the aqueous cleavage of the Si-N bond of Si(NH2)2F-NHSiH3 (a cluster model of silicon nitride) by water (helped by HF), 3 further explicit waters, etchant at 1 mol/L, associative path by ωB97M-V/C-PCM//B3LYP-D4 (remark: this method missed its lab check; ωB97M-V's Si-N barriers are far below those from measured etch rates) → maximum Gibbs energy rise from the reactants or any minimum to a later transition state at 25 °C 42.0 kJ mol⁻¹, log10 of the per-bond transition state theory rate in s⁻¹ at 25 °C in 1 M etchant 5.4